Q: What does r²SCAN give for SrCaAg2As2 (space group P-3m1)?
A: The average on-site harmonic force constant for strontium is 60 N/m, the average on-site harmonic force constant for calcium is 55 N/m, the average on-site harmonic force constant for silver is 74 N/m and the average on-site harmonic force constant for arsenic is 98 N/m.

Q: What does r²SCAN+U and HSE06 give for monoclinic double perovskite strontium cobalt tungstate?
A: The frequency of the strongest IR mode is 607 cm-1, the IR intensity of the most intense mode is 1360 km/mol, the summed IR intensity ΣI_IR is 10246 km/mol and the frequency of the highest polar LO mode is 758 cm-1.

Task: estimate the r²SCAN result for β-Mg$_{2}$SiO$_{4}$ (at T = 600 K).
Answer: median free path ℓ of the phonons that carry heat 25 nm, median velocity of the phonons responsible for heat conduction 5.5 km s⁻¹ and median phonon lifetime (heat-carrying modes) 4.7 ps

Task: estimate the r²SCAN result for PdP2O7 (space group P21/c) (at 600 K).
Answer: cubic force at classical thermal amplitudes (% of harmonic) 19, percentage contribution of four-phonon processes to the scattering of heat-carrying phonons 27 and percentage contribution of tunneling to thermal conductivity 22

Task: estimate the r²SCAN + SOC result for monoclinic PdSO$_{3}$ (space group P2$_{1}$/m) (remark: The undoped crystal's own electrons and holes change the coefficient by 10 μV/K or more up to 10¹⁹ per cm³ at 900 K, and the second set's often at heavier doping and lower temperature too. Those values hang on the gap, and on giving electrons and holes the same relaxation time. r2SCAN usually makes a gap too narrow. HSE06 gives these bands a gap of 2.38 eV).
Answer: intrinsic electron or hole concentration at 600 K 7.4e+15 per cm³ and intrinsic electron or hole concentration at 900 K 4.7e+17 per cm³

Task: estimate the r²SCAN result for monoclinic Mn$_{2}$VSe$_{4}$ (space group C2/m) (at T = 300 K).
Answer: median free path ℓ of the phonons that carry heat 13 nm, median velocity of the phonons responsible for heat conduction 2.1 km s⁻¹ and median phonon lifetime (heat-carrying modes) 5.8 ps

Q: What does r²SCAN give for monoclinic Ca$_{2}$YbRuO$_{6}$ (space group P2$_{1}$/c) (at T = 600 K)?
A: The 50% thermal conductivity accumulation frequency is 58 cm-1 and the 90% thermal conductivity accumulation frequency is 187 cm-1.

Q: What does r²SCAN give for IrAsTe (space group P213) (remark: signs depend on the cell's orientation)?
A: The piezoelectric modulus d$_{14}$ is 1.7 pC/N.

Q: What does HSE06 + SOC give for electrons in C7H2Ag2O6 (space group C2/c) (remark: The electrons are so heavy that they may hop rather than move in bands, which the calculation assumes)?
A: The absolute Seebeck coefficient S(T = 600 K) at doping level N = 1e+18 cm⁻³ is -812 μV K⁻¹, the absolute Seebeck coefficient S(T = 600 K) at doping level N = 1e+19 cm⁻³ is -614 μV K⁻¹, the absolute Seebeck coefficient S(T = 600 K) at doping level N = 1e+20 cm⁻³ is -415 μV K⁻¹ and the absolute Seebeck coefficient S(T = 600 K) at doping level N = 1e+21 cm⁻³ is -213 μV K⁻¹.

Task: estimate the HSE06 + SOC result for electrons in AgZn2GaS4 (space group I-42m).
Answer: absolute Seebeck coefficient S(T = 900 K) at doping level N = 1e+18 cm⁻³ -432 μV K⁻¹, absolute Seebeck coefficient S(T = 900 K) at doping level N = 1e+19 cm⁻³ -240 μV K⁻¹ and absolute Seebeck coefficient S(T = 900 K) at doping level N = 1e+20 cm⁻³ -88 μV K⁻¹

Task: estimate the r²SCAN result for NaCl-type TmN.
Answer: mean LO phonon frequency ω$_{LO}$ 69 meV

Q: What does HSE06 + SOC give for holes in Be2TeS (space group I-42d)?
A: The absolute Seebeck coefficient S(T = 600 K) at doping level N = 1e+18 cm⁻³ is 605 μV K⁻¹, the absolute Seebeck coefficient S(T = 600 K) at doping level N = 1e+19 cm⁻³ is 410 μV K⁻¹, the absolute Seebeck coefficient S(T = 600 K) at doping level N = 1e+20 cm⁻³ is 234 μV K⁻¹ and the absolute Seebeck coefficient S(T = 600 K) at doping level N = 1e+21 cm⁻³ is 108 μV K⁻¹.

Q: What does r²SCAN give for tetragonal Y$_{2}$Ti$_{2}$O$_{5}$S$_{2}$ (space group I4/mmm)?
A: The average on-site harmonic force constant for yttrium is 171 N/m, the average on-site harmonic force constant for titanium is 348 N/m, the average on-site harmonic force constant for oxygen is 192 N/m and the average on-site harmonic force constant for sulfur is 126 N/m.

Task: estimate the r²SCAN + SOC result for electrons as charge carriers in trigonal CaCu$_{2}$S$_{2}$ (space group P$\bar{3}$m1).
Answer: maximum PF/τ at 300 K with a Seebeck coefficient of at least 100 μV/K in magnitude 1.9 ×10¹⁰ W/(m K² s)

Q: What does r²SCAN give for SrTi(PO4)2 (space group C2/c) (at 600 K)?
A: The 50% thermal conductivity accumulation frequency is 70 cm-1 and the 90% thermal conductivity accumulation frequency is 490 cm-1.

Task: estimate the r²SCAN+U result for rhombohedral YBiNi$_{2}$O$_{6}$ (space group R3) (at T = 300 K).
Answer: κ$_{L}$ 8.3 W m-1 K-1, isotopically pure κ$_{ph}$ 8.4 W m-1 K-1, lattice thermal conductivity including grain-boundary scattering (100 nm grains) 4.6 W m-1 K-1, phonon thermal diffusivity 3.0 mm²/s, constant-volume heat capacity 2.77 MJ/(m³ K) and heat-capacity-weighted anharmonic phonon linewidth as a percentage of frequency 1.7